We ran HSE06 hybrid DFT on amorphous Si–Sb–Se (10 at.% Si, 18 at.% Sb and 72 at.% Se) (remark: a learned potential made the glass; the network and its density may be an artifact of the potential) and found that its calculated band gap Eg excluding band-tail states is 2.273 eV.